DFT results

the reaction CH3OH* → CH3* + OH* on Rh(111) precovered with 3.0 PF3 per nm² (1.01 nm² cell) was studied in RPBE//rev-vdW-DF2, where its activation barrier from the adsorbed reactant equals 1.94 eV, its reverse activation barrier from the separately adsorbed products equals 1.61 eV, its energy of the transition state relative to the gas-phase reactant equals 1.92 eV and its energy of the transition state less that on the clean surface, both relative to the gas equals -0.05 eV.
Within PBEsol on HSE06 geometries, the Fe-Au pair (Fe<sub>i</sub>–Au<sub>Si</sub>) in c-Si (charge -1, spin 2, about Cs symmetry, nucleus: Si with 4 Si at 2.33 to 2.36 Å, 4.74 Å from the atom with the most spin, mean of 2 alike) (remark: the ground state is unsure; another electronic state than HSE06's; not a gapped ground state in this method) is found to have a net spin on the atom (in its Voronoi cell) of 0.048 electrons.
Within TASK, Si on Hf's site near the interface of amorphous HfO2 on amorphous In3GaZn2O8 (2.5 Å into the amorphous HfO2 from interface 1, at a site bonded to 8 O) (remark: one site in one model; shallow levels aren't counted) is found to have a stable charge across the gap of amorphous In3GaZn2O8 of 0.00 e.
The reaction Zr* + 4 F* + 3 HCl(g) → Zr vacancy + ZrFCl3(g) + 3 HF(g) at a top Zr atom (originally bonded to 6 F; already out on the surface, 6.4 Å from its lattice site) on fluorinated monoclinic ZrO2(-111), with 18.0 F per nm² (in a rebuilt form of the surface, 1.33 nm² cell) was studied in r2SCAN+rVV10 (remark: this method missed its lab check on which materials etch; the surface has many rebuilt forms, and lower ones may exist; the surface is metastable, as it has a lower form), where its overall reaction energy per atom removed equals 3.12 eV.
Within rev-vdW-DF2, the formation of AlF<sub>2</sub>* and N(CH<sub>3</sub>)<sub>2</sub>* from Al(N(CH<sub>3</sub>)<sub>2</sub>)F<sub>2</sub>* on the NiAl(100) surface terminated by aluminum is found to have a Al-N distance in the transition state (breaking bond) of 3.22 Å, a magnitude of the transition state's imaginary frequency (rigid slab) of 99 cm-1, a net Bader charge on the adsorbate in the transition state of -1.61 e and a zero-point correction to the forward barrier of -0.07 eV.
An In atom (neighbours O at 2.15, 2.18, 2.20, 2.21, 2.38 and 2.40 Å; nearest metal Ga at 3.11 Å; 4.97 Å from the defect) at an O vacancy with one H 2.6 Å away (charge 0; as H on metal; the missing O was bonded to 2 In and 1 Ga; the metals nearest to the vacant site are Ga at 1.9 Å, In at 2.3 Å, In at 2.3 Å, Ga at 3.0 Å and In at 3.4 Å) in a-InGaO (In:Ga = 3:1) was studied in LAK on r2SCAN geometries (remark: a learned potential made the glass; this form is never the stable one in HSE06), where its net s spin on the atom (in its PAW sphere) equals 0.001 electrons, its net p spin on the atom (in its PAW sphere) equals 0.000 electrons and its net d spin on the atom (in its PAW sphere) equals 0.000 electrons.
Within transition-state theory on r2SCAN+rVV10, the reaction F* + H* → HF(g) (recombinative desorption) at two top atoms that face each other across a trough (Ge-F and Ge-H) on otherwise H-covered Si(110) (1.25 nm² cell) (remark: this method missed its lab check on barriers; the products lie above the transition state) is found to have a log10 of the rate constant of crossing the barrier in s⁻¹ (400 °C) of -0.4, a log10 of the rate constant of crossing the barrier in s⁻¹ (600 °C) of 3.0, a log10 of the rate constant of crossing the barrier in s⁻¹ (800 °C) of 5.1 and a log10 of the rate constant of crossing the barrier in s⁻¹ (1000 °C) of 6.5.
Within PBEsol on rescaled r2SCAN geometries, a freestanding 1.19 nm (001) film of molybdenum nitride Mo<sub>2</sub>N (I4<sub>1</sub>/amd) (18-layer slab) (remark: not checked against measurements) is found to have an excess energy over the bulk crystal (0 K) of 0.247 eV/atom and an excess energy per nominal surface area (0 K) of 1.99 J/m².
The band of the O-H stretch of weakly hydrogen-bonded OH bonded to three Zn (one mode per cell) at the reacting site after the step O-H* + SiMe3(NMe2) → O-SiMe3* + HNMe2 on hydroxylated (0001) surface of wurtzite ZnO with 5.6 bridging OH groups per nm² (computational cell 1.1 nm² in area) was studied in rev-vdW-DF2 (remark: such values missed their lab check in r2SCAN+rVV10; the slab has an unscreened polarization field; the product may have lower forms), where its harmonic wavenumber equals 3674 cm-1.
Within r2SCAN on HSE06 geometries, the Y-Y pair (YHf–YHf) in m-HfO<sub>2</sub> (charge -1, spin 1/2, about C1 symmetry, nucleus: Hf with 7 O at 2.05 to 2.21 Å, 2.09 Å from the atom with the most spin) (remark: a lower, rearranged state exists; the isotropic part lacks core polarization) is found to have an isotropic ¹⁷⁷Hf hyperfine coupling a of -21.1 MHz and an axial ¹⁷⁷Hf hyperfine coupling b (A∥ = a + 2b) of -0.69 MHz.
Within HSE06, Ge on Al's site next to O on N's site in wurtzite AlN (P63mc) (charge -1, spin 1/2, about C1 symmetry, nucleus: Al with 4 N at 1.88 to 1.90 Å, 5.15 Å from the atom with the most spin) (remark: this charge is never the stable one; the isotropic part lacks core polarization) is found to have a principal ²⁷Al hyperfine value (smallest in size) of 14.7 MHz, a principal ²⁷Al hyperfine value (middle in size) of 15.1 MHz and a principal ²⁷Al hyperfine value (largest in size) of 17.8 MHz.
Within r2SCAN+rVV10 on r2SCAN geometries, an Ir atom dissolved interstitially in amorphous Nb<sub>2</sub>O<sub>5</sub> (E<sub>F</sub> halfway between the valence and conduction band edges) (remark: not checked against measurements; a learned potential made the glass) is found to have a most stable charge state of 3 e.
Within PBEsol on HSE06 geometries, Sb on Ga's site in zinc-blende GaP (F-43m) (charge -1, spin 1/2, about C3v symmetry, nucleus: Ga with 4 P at 2.36 Å, 8.34 Å from the atom with the most spin, mean of 3 alike) is found to have a net spin on the atom (in its Voronoi cell) of 0.007 electrons.
Within r2SCAN, Ti_Al point defect close to the interface of amorphous Al<sub>2</sub>O<sub>3</sub> on amorphous InGaZnO<sub>4</sub> (0.5 Å into the amorphous Al2O3 from interface 2, at a site bonded to 4 O, Fermi level at the VBM of amorphous InGaZnO4, against hcp Ti and fcc Al) (remark: one site in one model; not checked against measurements) is found to have a formation energy (charge +1) of -1.90 eV.
Within ωB97M-V/SMD//B3LYP-D4, the intermediate in the aqueous cleavage of the Si-O bond of Si(CH3)2-O in the ring Si(CH3)2O(SiH2O) (a cluster model of a low-k organosilicate) by acid hydrolysis with H3O⁺ (3 further explicit waters, etchant at 1 mol/L, associative path; at this point: adduct) is found to have a Si-O Wiberg bond order (bond to the leaving group) of 0.63, an intrinsic atomic orbital charge on the central Si of 1.66 e and an intrinsic atomic orbital charge on the leaving O of -0.97 e.
A Hg-on-Al substitution (HgAl) in sapphire (Al<sub>2</sub>O<sub>3</sub>) (total magnetic moment 0 μB for q = -1 and 1 μB for q = -2) was studied in DD-r2SCAN + one-dimensional multiphonon theory with HSE06 coupling (remark: from an extrapolated curve; such values missed their lab check badly, and real capture can be far faster), where its direct multiphonon capture cross-section at 300 K (electron capture at charge -1) equals 1.5e-15 cm².
Within RPBE on r2SCAN geometries, an Re atom dissolved interstitially in amorphous W<sub>2</sub>C (largest interstitial voids as initial sites, relaxed, arithmetic mean over sites) (remark: not checked against measurements; a learned potential made the glass; an estimate, as the glass settled further at some sites; the glass settled further at some sites) is found to have a solution energy (against bulk Re) of 0.63 eV.
V_Si near the interface of HfO<sub>2</sub>/SiO<sub>2</sub> on Si(110) (2.8 Å from interface 1 into the Si, upper (110) Si face in contact with SiO<sub>2</sub>, 4×Si bonds at the site, E<sub>F</sub> at Si valence-band top, chemical potential from Si) was studied in r2SCAN (remark: one site in one model; not checked against measurements), where its formation energy (charge 0) equals 2.31 eV, its formation energy (charge -1) equals 3.42 eV and its formation energy (charge -2) equals 4.37 eV.
A Ga atom (bonded to 4 O; to 5 O without the defect; 3.53 Å from the defect) at an O vacancy holding two H (charge 0; as two H on metals; the missing O was bonded to 2 Ga and 1 Zn; nearest metals Ga at 1.8 Å, Ga at 2.4 Å, Zn at 2.6 Å, Ga at 3.0 Å and Ga at 3.6 Å) in amorphous phase of In-Ga-Zn-O with 1:4:1 cation stoichiometry was studied in r2SCAN (remark: not checked against measurements; a learned potential made the glass; includes a lasting rearrangement of the glass; with the core hole its sign may differ), where its initial-state Ga 1s binding-energy shift (relative to its element's mean in the defect-free film) equals 0.34 eV and its initial-state Ga 1s binding-energy shift (relative to the same atom without the defect) equals 0.36 eV.
Ge₁/h-BN monolayer (single adatom) was studied in r2SCAN+rVV10 (remark: this method missed its lab check on barriers), where its hopping diffusion barrier in the easiest direction equals 0.342 eV.
Within harmonic transition-state theory on optB88-vdW//rev-vdW-DF2, surface decomposition of IrO(chd)* to Ir(chd)* + O* on Ir(100) (chd: 1,3-cyclohexadiene) (remark: the same calculation in rev-vdW-DF2 missed its lab check on barriers) is found to have a log10 of the forward rate constant in s⁻¹ (200 °C) of 6.8, a log10 of the forward rate constant in s⁻¹ (300 °C) of 7.8, a log10 of the forward rate constant in s⁻¹ (400 °C) of 8.6 and a log10 of the backward rate constant in s⁻¹ (300 °C, per site at unit coverages) of 5.0.
Within HSE06, the Sn-S pair (SnSi–SO) in low quartz (SiO<sub>2</sub>) (spin magnetic moments of 0 and 1 μB in charge states +2 and +1, respectively, metastable in charge state +2) (remark: it has rearranged away from the named sites; one charge is never the lowest (negative U); one vibration describes it poorly; such values missed their lab check) is found to have an effective phonon energy (charge +2, along the +2/+1 configuration coordinate) of 27 meV, a Huang Rhys factor (charge +1, from the geometry of charge +2) of 170, an effective phonon energy (charge +1, along the +2/+1 configuration coordinate) of 19 meV and an emission width at 0 K (electron capture at charge +2) of 0.50 eV.
Ag at an interstitial site (Ag<sub>i</sub>) in MgAl<sub>2</sub>O<sub>4</sub> spinel (Fd-3m) was studied in r2SCAN (remark: the spin is unsure; a lower state may be missing), where its unpaired electrons (charge +4) equals 1, its unpaired electrons (charge +3) equals 2, its unpaired electrons (charge +2) equals 1, its unpaired electrons (charge +1) equals 0.0, its unpaired electrons (charge -1) equals 0.0 and its local moment on the Ag atom (charge +4, in its PAW sphere) equals 0.33 μB.
the reaction Mo(CO)2(NO)* → Mo(CO)2* + NO* on Mo(110) was studied in r2SCAN+rVV10//rev-vdW-DF2 (remark: the same calculation in rev-vdW-DF2 missed its lab check; the barrier may be far too high, as the path may not begin at the reactant's lowest pose; no saddle, as the path falls straight to the products), where its energy of the proposed path's top above the adsorbed reactant equals 0.65 eV.
Within r2SCAN, B on Si's site next to N on C's site in 3C-SiC (F-43m) (3C polytype, charge 0, C3v symmetry) is found to have a mean distance from B to 3 C neighbours (for the defect's B) of 1.661 Å, a mean distance from N to 3 Si neighbours (for the defect's N) of 1.805 Å and a net spin moment of 0 μB.
the reaction ZrCp2Cl2* → ZrCp2Cl* + Cl* on Al-terminated D023-ZrAl3(110) was studied in rev-vdW-DF2 (remark: this method puts whole depositions too far uphill), where its reaction energy (each species adsorbed separately) equals -0.54 eV.
Within HISS, the vacancy-Cd pair (VGa–CdGa) in wurtzite GaN (P6<sub>3</sub>mc) (total magnetic moment 2 μB for q = -2 and 1 μB for q = -3) (remark: the pair isn't bound at some charges; such barriers missed their lab check, and real ones can be far lower) is found to have a classical capture barrier from the configuration-coordinate curves (electron capture at charge -2) of 0.19 eV, a Marcus capture barrier (electron capture at charge -2) of 0.22 eV and a Marcus capture barrier (hole capture at charge -3) of 1.19 eV.
The vacancy-W pair (VZn–WIn) in indium gallium zinc oxide InGaZnO<sub>4</sub> (P2/m) (Ga/Zn row ordering, q = 0, S = 1/2, In site (6 × O, mean distance 2.19 Å), ~C1 symmetry) was studied in HSE06 (remark: sensitive to the k-mesh), where its net spin on all the Ga atoms equals 0.01 electrons, its net spin on all the In atoms equals 0.04 electrons, its net spin on all the O atoms equals 0.18 electrons, its net spin on all the W atoms equals 0.76 electrons and its net spin on all the Zn atoms equals 0.01 electrons.
SiF<sub>3</sub>-CH<sub>2</sub>SiH<sub>3</sub> Si-C bond oxidation by aqueous H<sub>2</sub>SO<sub>5</sub>, cluster model of SiC or SiCO (stepwise oxidation mechanism, with 3 additional explicit waters, etchant as a preformed complex at 1 M) was studied in LC-ωPBE-D3(BJ)/SMD//B3LYP-D4 (remark: this method missed its lab check; B3LYP-D4 and ωB97M-V disagree, so the saddle may be misplaced), where its Gibbs energy barrier at 25 °C (largest rise from the reactants or any minimum reached first) equals 167.2 kJ/mol and its log10 of the Eyring rate per bond in s⁻¹ (25 °C, 1 mol/L of preassociated etchant) equals -16.5.
Within HSE06 on r2SCAN geometries, an In atom (bonded to 5 O; 3.64 Å from the defect) at an O vacancy with one H 2.9 Å away (charge -1; as H on metal; the missing O was bonded to 3 In and 1 Zn; the metals nearest to the vacant site are In at 1.9 Å, In at 2.1 Å, Zn at 2.2 Å, In at 2.2 Å and In at 3.6 Å) in amorphous In-Ga-Zn oxide (In:Ga:Zn = 4:1:1) (remark: such values missed their lab check, which had only other elements; a learned potential made the glass; it may ionize in a larger cell; metals trap two of the electrons, and in HSE06 such forms are almost never as stable as charge +1) is found to have a quadrupole coupling C_Q of ¹¹⁵In of -215 MHz.
a free-standing (111) film of 5 cation layers cut from cubic (Fm-3m) ZrO2 (with 1 HF taken up on each face per 45 Å² cell) was studied in LDA on r2SCAN+rVV10 geometries (remark: not checked against measurements; the film left that phase as it relaxed, and what it became depends on the search), where its excess energy per surface area (mean of both faces, relative to the crystal and free HF at 0 K) equals 0.363 J/m² and its energy relative to the bulk monoclinic (P21/c) phase and free HF at 0 K equals 196.3 meV per cation.
the first-order saddle point for HF<sub>2</sub>⁻-induced cleavage of the Ge-Si bond of GeH<sub>2</sub>(SiH<sub>3</sub>)-SiH<sub>3</sub> (SiGe cluster), in water (4 further explicit waters, etchant at 1 mol/L, direct path with no adduct; at this point: Ge-F forms, Ge-Si breaks and H transfer) was studied in ωB97M-V/SMD//B3LYP-D4, where its Ge-Si Wiberg bond order (bond to the leaving group) equals 0.16, its intrinsic atomic orbital charge on the central Ge equals 0.63 e, its intrinsic atomic orbital charge on the leaving Si equals -0.04 e and its Ge-F Wiberg bond order (forming bond) equals 0.49.